Calculated properties

Formula & System & Theory & Remark & Quadrupole coupling C_Q of ⁷¹Ga [MHz] \\
\hline
gallium zinc oxide (amorphous, 2 Ga per 1 Zn) & Ga atom (bonded to 4 O at 1.83 to 1.87 Å) (the 2nd highest in coupling of 3 such), melt-quench model no. 4, without defects & LAK on r²SCAN geometries & such values missed their lab check; a learned potential made the glass & 11.2 \\
indium gallium oxide (amorphous, 1 In per 2 Ga) & Ga atom (bonded to 5 O; to 4 O without the defect; 3.72 Å from the defect) at an O vacancy with one H 2.3 Å away (charge -1; as H on metal; the missing O was bonded to 1 In and 3 Ga; the metals nearest to the vacant site are Ga at 1.6 Å, Ga at 1.7 Å, Ga at 2.3 Å, In at 2.7 Å and Ga at 3.3 Å) & HSE06 on r²SCAN geometries & such values missed their lab check; a learned potential made the glass; metals trap two of the electrons, and in HSE06 such forms are almost never as stable as charge +1 & -7.5 \\